DFT results

Crystal	Functional	E_latt [kJ/mol]	Molar vol. [cm³/mol]
CHBr₂(CN) system under study	PBE-D3	64.8	74.5